Computed values

formula	space group	case	theory	remark	result
tetragonal Ga$_2$SnBi$_2$	I4/mmm, no. 139	Sb$_\text{Bi}$ center, 1/10 substitution	GGA-PBEsol	-	density of states within about 0.4 eV of the Fermi energy 0.531 states/eV per atom
trigonal Pd$_6$SiSb$_2$	P31m, no. 157	As$_\text{Sb}$ center, 1/12 substitution	rMS-RPBEl	doubtful: it includes the strain energy of another functional's geometry	ΔE$_{sub}$ 0.16 eV
VAlO3	P21/m	(100) surface, 4.9 Å film	HSE06 hybrid DFT	not the ground state	VBM depth below vacuum 5.89 eV
HfTa4Ti3Si4	Amm2	-	r2SCAN meta-GGA	-	density of states within about 0.4 eV of the Fermi energy 0.552 states/eV per atom; arithmetic mean of the Voigt and Reuss shear moduli 132.4 GPa; E$_{VRH}$ 321.1 GPa; TaTiSi–HfTaSi mixing energy (P4/mbm endmembers as reference) 5.463 meV atom⁻¹; polycrystalline Poisson's ratio ν (Hill average) 0.212; longitudinal acoustic velocity (polycrystalline average) 6.025 km/s